Simulation summary

| crystal | space group | system | functional | remark | result |
|---|---|---|---|---|---|
| hcp Al | P63/mmc | [1-100], [11-20] shear strain component = +3% | DFT-PBE | - | energy difference ΔE with respect to the unstrained lattice 0.869 meV per atom; shearing stress 0.907 GPa |
| Co-Ni-Cu compound CoNi2Cu2 | R-3m | -0.5% isotropic strain within the (0001) plane | PET-OMat-S (machine-learned potential) | - | energy difference ΔE with respect to the unstrained lattice 0.641 meV per atom; ⟨σ∥⟩ (tension positive) -1.865 GPa |
| MgCdSn2O6 (magnesium cadmium tin oxide) | Pmn21 | +1.5% isotropic strain within the (001) plane | MACE-MPA-0 (machine-learned potential) | - | energy difference ΔE with respect to the unstrained lattice 4.462 meV per atom; ⟨σ∥⟩ (tension positive) 3.880 GPa |
| SiSe2 | Ibam | -0.75% biaxial strain in the (100) plane | PBE+D3(BJ) | - | energy difference ΔE with respect to the unstrained lattice 0.636 meV per atom; ⟨σ∥⟩ (tension positive) -0.439 GPa |
| RbCuTe (rubidium copper telluride) | P4/nmm | +1% isotropic strain within the (001) plane | DFT-PBEsol | - | energy difference ΔE with respect to the unstrained lattice 0.764 meV per atom; ⟨σ∥⟩ (tension positive) 0.459 GPa |
| Cd3Hg2Te5 | R3m | +2% biaxial strain in the (100) plane | AM05 | - | energy difference ΔE with respect to the unstrained lattice 5.352 meV per atom; ⟨σ∥⟩ (tension positive) 1.267 GPa |
| Pb2ZrTiO6 (lead zirconium titanium oxide) | P4mm | +0.5% [110] uniaxial strain | DFT-PBE | - | energy difference ΔE with respect to the unstrained lattice 0.210 meV per atom; stress along the uniaxial loading direction (positive for tension) 0.743 GPa |
| Hf2Zr3O10 | R-3m | -2% uniaxial strain along [0001] | PET-MAD-S 1.6 (machine-learned potential) | - | energy difference ΔE with respect to the unstrained lattice 3.135 meV per atom; stress along the uniaxial loading direction (positive for tension) -4.638 GPa |
| GaIn3N4 (gallium indium nitride) | Pm | -1% isotropic strain within the (001) plane | GFN1-xTB (tight binding) | - | energy difference ΔE with respect to the unstrained lattice 1.528 meV per atom; ⟨σ∥⟩ (tension positive) -1.404 GPa |
| MoSSe | - | sheet, isotropic in-plane strain of +2% | Stillinger-Weber (force field) | - | energy difference ΔE with respect to the unstrained lattice 9.067 meV per atom; mean in-plane 2D stress (positive = tensile) 2.316 N/m |
| GeSiO4 | C2 | -4.5% uniaxial strain along [001] | PBE+D3 | - | energy difference ΔE with respect to the unstrained lattice 6.849 meV per atom; stress along the uniaxial loading direction (positive for tension) -3.431 GPa |
| Pb3Ge2Te5 | R-3m | -1% isotropic strain within the (10-10) plane | DFT-PBEsol | - | energy difference ΔE with respect to the unstrained lattice 1.786 meV per atom; ⟨σ∥⟩ (tension positive) -0.907 GPa |
| PdSeS | P21/c | -1.6% isotropic strain within the (010) plane | DFT-PBEsol | - | energy difference ΔE with respect to the unstrained lattice 5.135 meV per atom; ⟨σ∥⟩ (tension positive) -2.476 GPa |
| GeSi7 | Pm | -2.4% [001] uniaxial strain | DFT-PBEsol | - | energy difference ΔE with respect to the unstrained lattice 5.806 meV per atom; stress along the uniaxial loading direction (positive for tension) -3.690 GPa |
| Mg6ZnO7 (magnesium zinc oxide) | R-3m | +1.2% isotropic strain within the (0001) plane | PET-MAD-S 1.6+D3(BJ) (machine-learned potential) | - | energy difference ΔE with respect to the unstrained lattice 3.322 meV per atom; ⟨σ∥⟩ (tension positive) 4.673 GPa |
| CsTe2O6 | R-3m | +2% isotropic strain within the (11-20) plane | DFT-PBEsol | - | energy difference ΔE with respect to the unstrained lattice 8.767 meV per atom; ⟨σ∥⟩ (tension positive) 4.321 GPa |
| GeSi2N4 | Pm | -1% isotropic strain within the (001) plane | PET-OMat-S (machine-learned potential) | - | energy difference ΔE with respect to the unstrained lattice 2.919 meV per atom; ⟨σ∥⟩ (tension positive) -4.221 GPa |
| WSSe | - | sheet, isotropic in-plane strain of +1.2% | DFT-PBE | - | energy difference ΔE with respect to the unstrained lattice 4.378 meV per atom; mean in-plane 2D stress (positive = tensile) 1.869 N/m |
| Cs2MnS2 (cesium manganese sulfide) | Ibam | +1% [001] uniaxial strain | PET-OMat-S+D3(BJ) (machine-learned potential) | - | energy difference ΔE with respect to the unstrained lattice 0.405 meV per atom; stress along the uniaxial loading direction (positive for tension) 0.399 GPa |
| ZrTiSn2S8 (zirconium titanium tin sulfide) | - | sheet, isotropic in-plane strain of +3% | DFT (LDA) | - | energy difference ΔE with respect to the unstrained lattice 16.97 meV per atom; mean in-plane 2D stress (positive = tensile) 2.287 N/m |
| Al2AsSb | P3m1 | uniaxially strained by +4.5% along [1-100], zero transverse strain | PET-OMat-S (machine-learned potential) | - | energy difference ΔE with respect to the unstrained lattice 16.35 meV per atom; stress along the uniaxial loading direction (positive for tension) 4.134 GPa |
| CaZn2P2 (calcium zinc phosphide) | P-3m1 | +1.5% isotropic strain within the (10-10) plane | DFT-PBEsol | - | energy difference ΔE with respect to the unstrained lattice 3.652 meV per atom; ⟨σ∥⟩ (tension positive) 2.286 GPa |
| Pt-Ni-Al compound Pt3NiAl4 | R3 | under biaxial strain of +1% in the (0001) plane, other dimensions fixed | EAM (force field) | - | energy difference ΔE with respect to the unstrained lattice 2.646 meV per atom; ⟨σ∥⟩ (tension positive) 2.798 GPa |
| Ag2PdO2 (silver palladium oxide) | Immm | [010], [001] shear strain component = +1.5% | optB88-vdW | - | energy difference ΔE with respect to the unstrained lattice 0.093 meV per atom; shearing stress 0.138 GPa |
| YCd4PO4 | P4/mmm | +2.4% biaxial strain in the (001) plane, other dimensions held | DFT-r2SCAN | - | energy difference ΔE with respect to the unstrained lattice 14.64 meV per atom; ⟨σ∥⟩ (tension positive) 5.558 GPa |
| h-BN | - | -1.2% [11-20] uniaxial strain | GFN1-xTB (tight binding) | - | energy difference ΔE with respect to the unstrained lattice 3.258 meV per atom; stress along the uniaxial loading direction (positive for tension) -9.549 GPa |
| SiO2 | C2221 | under biaxial strain of -4.5% in the (100) plane, other dimensions fixed | MACE-MPA-0 (machine-learned potential) | - | energy difference ΔE with respect to the unstrained lattice 19.86 meV per atom; ⟨σ∥⟩ (tension positive) -4.544 GPa |
| Ta2NbSi6 (tantalum niobium silicide) | C222 | [100], [001] shear strain component = +2.25% | PET-OMAD-S (machine-learned potential) | - | energy difference ΔE with respect to the unstrained lattice 2.647 meV per atom; shearing stress 2.667 GPa |
| Ga2AlAsSb2 | P3m1 | +1.5% biaxial strain in the (0001) plane | WC | - | energy difference ΔE with respect to the unstrained lattice 4.487 meV per atom; ⟨σ∥⟩ (tension positive) 1.734 GPa |
| HfSiSe | P4/nmm | +2% biaxial strain in the (001) plane | DFT-PBEsol | doubtful | energy difference ΔE with respect to the unstrained lattice 9.293 meV per atom |
| ScGe2SbS5 | - | sheet, +2% uniaxial strain along a shortest lattice vector, other dimensions held | CHGNet 0.3.0 (machine-learned potential) | - | energy difference ΔE with respect to the unstrained lattice -2.082 meV per atom; 2D uniaxial stress σ (positive in tension) 0.608 N/m |
| ZrPtS4 (zirconium platinum sulfide) | - | sheet, +1% in-plane uniaxial strain perpendicular to the shortest lattice vector | DFT-PBE | - | energy difference ΔE with respect to the unstrained lattice 0.433 meV per atom; 2D uniaxial stress σ (positive in tension) 0.468 N/m |